First-principles data

We ran LAK on r²SCAN geometries on an O atom (bonded to 4 Zn; 3.92 Å from the defect) at interstitial H (charge -1; as a hydroxyl; nearest metals Zn at 2.2 Å, Zn at 2.3 Å, Zn at 2.4 Å, Zn at 2.6 Å and In at 2.8 Å) in amorphous InZnO_x (In/Zn = 1/3) (remark: such values missed their lab check; a learned potential made the glass; it may ionize in a larger cell; metals trap two of the electrons, and in HSE06 such forms are almost never as stable as charge +1) and found that its ¹⁷O C_Q is -2.07 MHz. We ran r2SCAN on wurtzite Ga$_{0.75}$Sc$_{0.25}$N doped with 12.5% B on the cation sites (zero pressure, one Ga$_{30}$Sc$_{12}$B$_6$N$_{48}$ SQS) (remark: not checked against measurements) and found that its square of the thickness-mode electromechanical coupling factor k$_t$ is 11.4 %. When the etch step *Zr + *OH + HF(g) → *Zr-F + H2O(g) (HF turning OH into H2O; once the site has reacted with 1 HF) on clean m-ZrO$_2$(001) (A = 1.07 nm² per surface cell) is calculated with ωB97M-V//r²SCAN+rVV10 (remark: not checked against measurements; a better way to the gas may need less; the surface is metastable, as it has a lower form), the desorption energy of the volatile product is 1.81 eV. We ran CCSD(T)//ωB97X-D3(BJ) on the gas-phase ion-pair formation e⁻ + BMeI2 → BI2⁺ + CH3⁻ + e⁻ (remark: not checked against measurements) and found that its 0 K thermochemical threshold energy is 11.04 eV. When self-trapped holes (a peroxide at charge +2) in amorphous Ga2O3 (on atoms within a few Å of an O site at the top of the valence band, originally bonded to Ga at 1.76 Å, Ga at 1.83 Å) is calculated with HISS (remark: a learned potential made the glass; not checked against measurements, and a related check on crystals missed; a single hole may be bound too weakly; one site in one model), the effective two-electron correlation energy (U_eff) is -1.13 eV. We ran r²SCAN+rVV10 on Ge/Ti co-doped tetragonal ZrO$_2$ (P42/nmc) with 3.12% Ge and 3.12% Ti on the cation sites (zero pressure, one Zr$_{30}$GeTiO$_{64}$ SQS) and found that its V per cation is 33.47 Å^3. When the gas-phase reaction Rh(allyl)(C2H4)2 + H2 → RhH(C2H4)2 + propene is calculated with ωB97M-V//PBE0-D3(BJ) (remark: not checked against measurements; the saddle lies below the separated products; oxidative addition wasn't searched), the single-step enthalpy of the transition state relative to separated reactants at 298 K is 49.0 kJ/mol, the Δ‡G (one step, 298 K, 1 bar, from separated reactants) is 87 kJ/mol, the Δ‡G (one step, 500 K, 1 bar, from separated reactants) is 113 kJ/mol and the Δ‡G (one step, 700 K, 1 bar, from separated reactants) is 139 kJ/mol. We ran r²SCAN+rVV10 on one CO molecule in amorphous SiO$_2$ (low density) (solute at rest in its lowest-energy site in one amorphous cell, centred 3.31 Å from the nearest atom of the solute-free host, minimum solute–host separation r(C–O) = 3.21 Å) (remark: the glass is a bond-switching model) and found that its net Bader charge on the molecule is 0.01 e, its bond length of the molecule is 1.136 angstrom, its largest atomic displacement u$_{max}$ (glass atoms only) is 0.03 angstrom and its deformation energy of the glass is 0.00 eV. We ran RPBE + dilute-defect thermodynamics on the hafnium self-interstitial (Hf$_\text{i}$) in AlHf (Cmcm, No. 63) (interstitial void site, not a split interstitial, lowest-energy configuration found) (remark: not checked against measurements) and found that its effective formation energy at 300 °C in the stoichiometric crystal is 4.09 eV, its effective defect formation energy E$_f$,eff from the local Arrhenius slope of concentration at 300 °C, off-stoichiometric with 0.2 at.% excess Al is 4.68 eV and its effective defect formation energy E$_f$,eff from the local Arrhenius slope of concentration at 300 °C, off-stoichiometric with 0.2 at.% excess Hf is 3.49 eV. When the aqueous equilibrium [Mo(OH)4(H2O)2] ⇌ [Mo(OH)5(H2O)]⁻ + H⁺ is calculated with PBE0-D3(BJ)/SMD//B3LYP-D4 with 12 explicit outer waters (remark: the same calculation in ωB97M-V/SMD missed its lab check; the method's mean absolute error on like measurements is 2.2 log units), the dissociation constant (pKa, 25 °C) is 6.9. When the reaction AsH3(g) → AsH2* + H* (dissociative adsorption) at two bonded surface atoms (bare Ge and bare Ge) on H/Ge(110) surface, H-covered everywhere but the reaction site (lateral cell area of 1.36 nm²) is calculated with r²SCAN+rVV10, the zero-point energy correction to the activation energy from the adsorbed state is -0.10 eV, the change in the transition-state energy on including ZPE, versus separated reactants is -0.04 eV, the ΔE$_{ZPE}$ of adsorption, prior to reaction is 0.06 eV and the zero-point vibrational energy (ZPVE) correction to the reaction energy of the product relative to the separated reactants is 0.05 eV. We ran r²SCAN+rVV10//rev-vdW-DF2 on the reaction Mo((CH3)3CN)2(N(CH3)2)2* → Mo((CH3)3CN)(N(CH3)2)2* + (CH3)3CN* on Mo(110) precovered with 9.1 O per nm² (lateral cell area: 1.75 nm²) (remark: the same calculation in rev-vdW-DF2 missed its lab check on clean surfaces' barriers; the clean surface's cell may differ in width) and found that its ΔΔE_TS (covered − clean, each vs. gas phase) is 1.64 eV. When Si⁻ production from gas-phase SiI by electron attachment with I atom loss is calculated with B2GP-PLYP-D3(BJ)//ωB97X-D3(BJ) (remark: not checked against measurements), the 0 K thermochemical threshold energy is 1.77 eV. We ran HSE06//r²SCAN+rVV10 on initially bare MgO(100), after replacing 0.7 O per nm² by 2 Br each (1.41 nm² cell) and found that its vacuum potential energy step change from the unmodified surface, relative to the deep-slab potential is 1.31 eV. We ran HSE06 (partly with r²SCAN force constants) + T-matrix and Boltzmann transport on rhodium on a lattice site (Rh$_\text{Si}$) in diamond cubic Si (Fd-3m, No. 227) (q = +1, n$_{def}$ = 1 × 10²⁰ cm⁻³, no scattering by free carriers) (remark: the same calculation in r2SCAN missed its lab check on dopants that give free carriers; from a small supercell, whose images affect the defect strongly) and found that its average defect scattering rate of 1 THz phonons from mass contrast alone is 0.21 ns⁻¹, its average defect scattering rate of 1.5 THz phonons from mass contrast alone is 1.4 ns⁻¹, its average defect scattering rate of 2 THz phonons from mass contrast alone is 6.9 ns⁻¹, its average defect scattering rate of 3 THz phonons from mass contrast alone is 210 ns⁻¹, its average defect scattering rate of 4 THz phonons from mass contrast alone is 92 ns⁻¹ and its average defect scattering rate of 6 THz phonons from mass contrast alone is 55 ns⁻¹. We ran rev-vdW-DF2//r²SCAN+rVV10 on the reaction triazole → C2H2N3* + H* (by C-H scission; triazole = 1,2,4-triazole) on clean (0001) surface of ruthenium (slab cell with a surface area of 1.01 nm²) (remark: r2SCAN+rVV10 missed its lab check on barriers) and found that its activation energy from the adsorbed state is 0.25 eV and its transition-state energy referenced to the reactants at infinite separation is -1.04 eV. When the reaction N-H* + Ru(tmm)(CO)3 → N-Ru(CO)3(tmm·H)* (Ru(tmm)(CO)3 = tricarbonyl(trimethylenemethane)ruthenium) at a full inhibitor layer of benzenethiol (bound by PhSH + NH2* → C6H5S* + NH3; 3.4 per nm²) on a-Si$_3$N$_4$ with 4.3 NH$_2$/nm² and 4.3 NH/nm² (1.16 nm² slab cell, gas phase at 10 Pa) is calculated with transition-state theory on rev-vdW-DF2//r²SCAN+rVV10 (remark: not checked against measurements; from a constrained structure, not a true saddle; its edge-sharing tetrahedra may be unusually reactive; one patch of a glass that a learned potential made; the slab has a lower form; with estimated vibrations), the log k (base 10, k in s⁻¹) for the surface reaction from the adsorbed state at 250 °C is -24.6. We ran RPBE//rev-vdW-DF2 on Si$_2$Zr (Cmcm, No. 63) (remark: not checked against measurements) and found that its harmonic-level free energy change on formation from the elements at 200 °C is -0.621 eV per atom, its harmonic-level free energy change on formation from the elements at 300 °C is -0.618 eV per atom and its harmonic-level free energy change on formation from the elements at 400 °C is -0.616 eV per atom. We ran rev-vdW-DF2 on an ordered monolayer of the amine C18H39N (R-NH2 → RNH2*, R = octadecyl) on bare monoclinic WO3(001) (3.69 molecules per nm², 2 per cell) (remark: this kind of calculation missed its lab check; such tilts were far too large) and found that its average cant angle of the tails, measured from the surface normal is 49.5 degrees. When 7-ML WS$_2$ with AbA/BcB/CaC/AbA/BcB/CaC/AbA interlayer registry (site order: bottom to top, uppercase = anion) is calculated with r²SCAN+rVV10 (remark: not checked against measurements), the interlayer binding energy per van der Waals gap is 22.43 meV/Å^2. When Cl at the Rh/TiN coincidence phase boundary with (111) planes facing each other and N-terminated TiN (1.00 nm² of interface per solute atom, surface cell ratio 16:13, relative rotation 13.9°, residual TiN strain -0.4% / -0.4%) is calculated with RPBE (remark: not checked against measurements; an idealized interface, with no sites tried inside the TiN), the segregation energy at the preferred site with respect to the substitutional position in bulk Rh (negative = exothermic) is -1.43 eV. We ran LC-ωPBE-D3(BJ)/SMD//B3LYP-D4 on the aqueous cleavage of the Sn-O bond of Sn(OH)3-OGa(OH)2(H2O) (a cluster model of an oxide of In, Ga, Zn or Sn, such as IGZO or ITO) by H2O2 (keeping its O-O bond) (microsolvated by 3 extra waters, 1 mol/L etchant, metal binds the entering ligand first) (remark: this method missed its lab check; includes the metal's uptake of water; the metal may hold too few waters; forms with a further bridge, which can be much lower, were left out) and found that its Gibbs free energy of the reactant complex relative to the separated reactants at 25 °C is -55.4 kJ/mol, its relative Gibbs energy of TS1 (Sn-O formation, 25 °C, separated reactants taken as zero) is -4.5 kJ/mol, its ΔG of the first intermediate (bond unbroken, new non-aqua ligand on the metal) vs. separated reactants at 25 °C is -17.2 kJ/mol, its Gibbs energy ΔG at 25 °C of transition state 2 (2 hydrogen transfers) referenced to infinitely separated reactants is -13.3 kJ/mol, its G(INT2) − G(separated reactants) at 25 °C (bond intact, new non-aqua ligand on the metal) is -57.8 kJ/mol and its G$_{rel}$ of the 3rd TS (2 H transfers, T = 25 °C, separated reactants as reference) is -9.6 kJ/mol. When the gas-phase ion-pair formation e⁻ + TeMe(NHMe) → TeMe⁻ + NHMe⁺ (rearranged) + e⁻ is calculated with r²SCAN-D4//ωB97X-D3(BJ) (remark: not checked against measurements), the 0 K thermochemical threshold energy is 6.32 eV. We ran r²SCAN+rVV10 on a freestanding Hf$_{0.5}$Zr$_{0.5}$O$_2$ membrane with (011) faces and 8 cation layers, derived from the polar oIII polymorph (Pca2_1) (P along c, Hf and Zr ordered on alternate planes, F substituted for 3 O per 37 Å² on each face, 2 F per O removed) (remark: not checked against measurements) and found that its mean bond length of F bound to 1 cation (at the polarization's negative face) is 1.89 Å, its mean Bader charge of F bound to 1 cation (at the polarization's negative face) is -0.66 e, its avg. F bond length (F CN = 2, negative polar face) is 2.14 angstrom, its mean atoms-in-molecules (AIM) charge per F atom bonded to 2 cations at the negative (P−) polar face is -0.75 e, its avg. F bond length (F CN = 3, negative polar face) is 2.28 angstrom and its mean atoms-in-molecules (AIM) charge per F atom bonded to 3 cations at the negative (P−) polar face is -0.78 e.